LaNi2Ga5 [Immm], (103) surface, no spin
functional: r2SCAN
surface energy: 1.13 J m⁻²

LaMoGe3 [P63/mmc], (0001) surface
functional: r2SCAN
surface energy: 1.17 J m⁻²

Nd2PtO4 [Cmce], (111) surface
functional: r2SCAN
remark: may be polar
surface energy: 1.30 J m⁻²

Al2LiRh(110) surface [No. 225]
functional: r²SCAN+rVV10
surface energy: 1.62 J m⁻²

Hf2ZrFe9 [R-3m], (10-11) surface
functional: r2SCAN
surface energy: 2.52 J m⁻²

Cu2HfK2Se4(31-1) surface [No. 12]
functional: r2SCAN
surface energy: 0.39 J m⁻²

InPrPt4(211) surface [No. 216]
functional: r2SCAN
surface energy: 1.38 J m⁻²

Br6GdRb3(100) surface [No. 5]
functional: r²SCAN+rVV10
remark: perhaps lowered by a distortion
surface energy: 0.21 J m⁻²

F5LiSi(01-2) surface [No. 2]
functional: r²SCAN+rVV10
surface energy: 0.31 J m⁻²

MoPbTi2(001) surface [No. 123]
functional: r2SCAN
surface energy: 1.15 J m⁻²

ordered InSb0.25P0.75(010) surface [No. 38]
functional: r²SCAN+rVV10
surface energy: 0.69 J m⁻²

Ir3MgSc2(110) surface [No. 65]
functional: r2SCAN
surface energy: 2.20 J m⁻²